formula, space group, case, functional, remark, result, observed
HfTiBi(001) slab, #62, d_slab = 9.1 Å, r²SCAN, -, mean distance to the closest neighbouring atom 2.911 Å; vertical distance between the film's topmost and bottommost nuclei 7.837 Å; minimum atomic pair distance r_min 2.872 Å, -
Li2TlAlSe4, #82, "neutral thallium-site vacancy, supercell size: 40 atoms", GGA-PBEsol, -, cell spin magnetic moment 1 μ_B; highest spin moment of any atom 0.254 μ_B, -
Sc4Ru2ZnGa, #166, "tin incorporated on the zinc sublattice, substitution level 1/4", GGA-PBEsol, -, density of states within about 0.4 eV of the Fermi energy 0.542 states/eV per atom, -
In2Ga4P5As, P3m1, "Pb substituting for Ga (site 2 of 4), 1 in 16", HSE, doubtful, cell spin magnetic moment 0.000 μ_B; highest spin moment of any atom 0.000 μ_B, -
rutile SnO2, P42/mnm, "Zn substituting for Sn, 1 in 8", HSE, -, computed largest energy gap near the Fermi level 2.205 eV; computed occupied-unoccupied gap 0.156 eV; cell spin magnetic moment 2 μ_B; highest spin moment of any atom 0.290 μ_B, undoped SnO2 (P42/mnm): band gap 3.6 eV (0 K)
CaFe2SiP, #107, -, PBEsol+DMFT, -, largest screened d-shell local moment in the paramagnetic phase 0.314 μ_B; maximum equal-time d-shell moment 1.682 μ_B; quasi-particle mass in units of the bare band mass 1.420, -
LaW2Si2C, #123, "aluminum incorporated on the silicon sublattice, substitution level 1/8", PET-OMat-S (machine-learned potential), -, ΔE_sub 0.40 eV, -
Ta5Mo(010) slab, #65, d_slab = 13.8 Å, r²SCAN, -, mean distance to the closest neighbouring atom 2.771 Å; vertical distance between the film's topmost and bottommost nuclei 11.51 Å; minimum atomic pair distance r_min 2.716 Å, -
CdZn4Se4Te, #119, -, GGA-PBEsol, doubtful, mean high-frequency relative permittivity 8.214; orientationally averaged refractive index in the long-wavelength limit 2.866, -
ZrTiSe4, P2/m, "Ru substituting for Ti, 1 in 4", rVV10, -, density of states within about 0.4 eV of the Fermi energy 0.394 states/eV per atom; spin polarisation near the Fermi level -7.22 %; cell spin magnetic moment 0.488 μ_B; highest spin moment of any atom 0.313 μ_B, -
Ga4AlP3Sb2(010) slab, #8, d_slab = 6.1 Å, optPBE-vdW, -, conduction band minimum below the vacuum level 4.94 eV, -
CsPtF6, -, "(11-20) thin film, about 8 Å thick, orientation given in the ordered crystal's axes, with chlorine in place of the outermost fluorine", GGA-PBEsol, -, vacuum work function 6.97 eV, -